Simulation summary

Crystal & Space group & System & Theory & Result \\
\hline
ScHfLuTi$_{5}$ & Amm2 & - & DFT-r2SCAN & N(E) within ~0.2 eV of E$_{F}$ 0.834 states/eV per atom \\
BaRu2Ga5 & Immm & - & DFT (LDA) & N(E) within ~0.2 eV of E$_{F}$ 0.555 states/eV per atom \\
MnPt$_{6}$In & P4/mmm & +5.4% shear strain between [110] and [001] & WC & N(E) within ~0.2 eV of E$_{F}$ 0.777 states/eV per atom; degree of spin polarisation around E$_{F}$ 14.33 %; largest local spin magnetic moment μ$_{spin}$ 3.592 μ_B \\
RhCu$_{4}$Al$_{5}$ & C2/m & +4.5% biaxial strain in the (010) plane & MS0 & N(E) within ~0.2 eV of E$_{F}$ 0.286 states/eV per atom \\
HfPdCu & I4mm & -1.5% biaxial strain in the (110) plane & DFT-HSE06 & N(E) within ~0.2 eV of E$_{F}$ 0.280 states/eV per atom; average Fermi velocity 6.613 10⁵ m/s; E(ε) − E(0) 8.327 meV atom⁻¹; half-trace of the in-plane stress tensor (compression negative) -5.772 GPa \\
6R-TaSe2 & R3m & +1% uniaxial strain along [11-20] & rev-vdW-DF2 & N(E) within ~0.2 eV of E$_{F}$ 0.630 states/eV per atom \\
WTa & Cmm2 & - & DFT-r2SCAN & N(E) within ~0.2 eV of E$_{F}$ 0.715 states/eV per atom \\
MoCo$_{2}$Ti & I4/mmm & at 10 GPa & MS0 & N(E) within ~0.2 eV of E$_{F}$ 1.058 states/eV per atom; average Fermi velocity 3.520 10⁵ m/s \\